Simulation summary

When Ti on Al's site in rhombohedral LaAlO3 [R-3c] (in its lowest form at each charge) is calculated with DD-r²SCAN (remark: rough, as the host's stress is far from linear; not checked against measurements), the pressure coefficient of the transition level's height above the valence band (+1/0) is 22 meV/GPa and the pressure coefficient of the transition level's depth below the conduction band (+1/0) is -30 meV/GPa.
When Na on Cu's site next to interstitial H in Cu2O [Pn-3m] (in its lowest form at each charge) is calculated with DFT-HSE06 (remark: energies and stresses disagree on it; not checked against measurements), the pressure coefficient of the transition level's height above the valence band (+1/0) is -9 meV/GPa and the pressure coefficient of the transition level's depth below the conduction band (+1/0) is 32 meV/GPa.
We ran DFT-HSE06 on the Si–W complex (Si_{Hf}–W_{Hf}) in HfZrO4 [Pc] (ordered alloy, lowest-energy configuration for each charge state) (remark: energies and stresses disagree on it; not checked against measurements) and found that its pressure coefficient of the transition level's height above the valence band (+2/+1) is 11 meV/GPa and its pressure coefficient of the transition level's depth below the conduction band (+2/+1) is 0 meV/GPa.
When Al on Si's site next to interstitial K in α-quartz SiO2 [P3221] (in its lowest form at each charge) is calculated with DD-r²SCAN (remark: depends on the cell's size; not checked against measurements), the pressure coefficient of the transition level's height above the valence band (+1/0) is 12 meV/GPa and the pressure coefficient of the transition level's depth below the conduction band (+1/0) is 117 meV/GPa.